DFT results

transition-state theory on rev-vdW-DF2//r2SCAN+rVV10 run on methylated amorphous SiO₂ with 2.8 Si-CH₃/nm² and 1.4 OH/nm² (model of SiOCH), butanoic acid adsorbed, slab cell with a surface area of 1.45 nm² (remark: not checked against measurements; one patch of a glass that a learned potential made; the slab may have a lower form) finished: Arrhenius activation energy of molecular desorption (250 °C) = 0.81 eV, log10 of the rate constant of molecular desorption in s⁻¹ (150 °C) = 8.3, log10 of the rate constant of molecular desorption in s⁻¹ (250 °C) = 10.1, log10 of the rate constant of molecular desorption in s⁻¹ (350 °C) = 11.4, log10 of the rate constant of molecular desorption in s⁻¹ (450 °C) = 12.3
transition-state theory on r2SCAN+rVV10 run on pristine Ru(0001), tricarbonyl(2,3-dimethylbutadiene)ruthenium adsorbed on a full inhibitor layer of aniline (bound by aniline → C6H6N* + ½ H2; 1.9 per nm²), slab cell with a surface area of 1.57 nm² (remark: not checked against measurements; it binds more strongly between the inhibitors; with estimated vibrations) finished: Arrhenius activation energy of molecular desorption (250 °C) = 0.77 eV, log10 of the prefactor of molecular desorption in s⁻¹ (250 °C) = 18.4, log10 of the rate constant of molecular desorption in s⁻¹ (150 °C) = 9.2, log10 of the rate constant of molecular desorption in s⁻¹ (250 °C) = 11.0, log10 of the rate constant of molecular desorption in s⁻¹ (350 °C) = 12.2
transition-state theory on rev-vdW-DF2//r2SCAN+rVV10 run on amorphous Si3N4 with 4.3 NH2 and 4.3 NH per nm², SiH3Cl adsorbed, 1.16 nm² cell (remark: not checked against measurements; one patch of a glass that a learned potential made; the slab has a lower form) finished: Arrhenius activation energy of molecular desorption (250 °C) = 0.66 eV, log10 of the rate constant of molecular desorption in s⁻¹ (150 °C) = 9.1, log10 of the rate constant of molecular desorption in s⁻¹ (250 °C) = 10.6, log10 of the rate constant of molecular desorption in s⁻¹ (350 °C) = 11.6, log10 of the rate constant of molecular desorption in s⁻¹ (450 °C) = 12.3
transition-state theory on rev-vdW-DF2//r2SCAN+rVV10 run on amorphous Al₂O₃ with 7.2 OH/nm², WCl5 adsorbed on a full inhibitor layer of acetylacetone (enol) (bound by Hacac + OH* → C5H7O2* + H2O; 3.6 per nm²), slab cell with a surface area of 1.11 nm² (remark: not checked against measurements; one patch of a glass that a learned potential made; the slab has a lower form; with estimated vibrations) finished: Arrhenius activation energy of molecular desorption (400 °C) = 0.52 eV, log10 of the rate constant of molecular desorption in s⁻¹ (250 °C) = 11.6, log10 of the rate constant of molecular desorption in s⁻¹ (400 °C) = 12.8
transition-state theory on optB88-vdW//r2SCAN+rVV10 run on pristine Cu(111), tetraisopropoxohafnium adsorbed, slab cell with a surface area of 1.48 nm² (remark: not checked against measurements) finished: Arrhenius activation energy of molecular desorption (250 °C) = 1.67 eV, log10 of the rate constant of molecular desorption in s⁻¹ (150 °C) = -0.1, log10 of the rate constant of molecular desorption in s⁻¹ (250 °C) = 3.7, log10 of the rate constant of molecular desorption in s⁻¹ (350 °C) = 6.2, log10 of the rate constant of molecular desorption in s⁻¹ (450 °C) = 8.1
transition-state theory on rev-vdW-DF2//r2SCAN+rVV10 run on bare Pt(111), tetrakis(dimethylamido)hafnium adsorbed on a full inhibitor layer of (dimethylamino)trimethylsilane (bound by SiMe3(NMe2) → SiC5H14N* + ½ H2; 1.8 per nm²), less one molecule per cell,, 1.67 nm² cell (remark: not checked against measurements; with estimated vibrations) finished: Arrhenius activation energy of molecular desorption (250 °C) = 2.65 eV, log10 of the rate constant of molecular desorption in s⁻¹ (150 °C) = -8.6, log10 of the rate constant of molecular desorption in s⁻¹ (250 °C) = -2.6, log10 of the rate constant of molecular desorption in s⁻¹ (350 °C) = 1.5
transition-state theory on r2SCAN+rVV10 run on bare W(110), tetrakis(dimethylamido)hafnium adsorbed on a full inhibitor layer of butanal (bound by butanal → C4H7O* + ½ H2; 4.0 per nm²), less one molecule per cell,, 1.48 nm² cell (remark: not checked against measurements; with estimated vibrations) finished: Arrhenius activation energy of molecular desorption (250 °C) = 1.07 eV, log10 of the prefactor of molecular desorption in s⁻¹ (250 °C) = 19.1, log10 of the rate constant of molecular desorption in s⁻¹ (150 °C) = 6.4, log10 of the rate constant of molecular desorption in s⁻¹ (250 °C) = 8.8, log10 of the rate constant of molecular desorption in s⁻¹ (350 °C) = 10.5
transition-state theory on r2SCAN+rVV10 run on clean (100) surface of TiN, MoO2Cl2 adsorbed on a full inhibitor layer of 1,3-dimethylimidazol-2-ylidene (bound by IMe → C5H7N2* + ½ H2; 3.4 per nm²), less one molecule per cell,, slab cell with a surface area of 1.78 nm² (remark: not checked against measurements; its electronic state is in doubt; with estimated vibrations) finished: Arrhenius activation energy of molecular desorption (400 °C) = 4.70 eV, log10 of the prefactor of molecular desorption in s⁻¹ (400 °C) = 19.1, log10 of the rate constant of molecular desorption in s⁻¹ (250 °C) = -26.2, log10 of the rate constant of molecular desorption in s⁻¹ (400 °C) = -16.1, log10 of the rate constant of molecular desorption in s⁻¹ (550 °C) = -9.7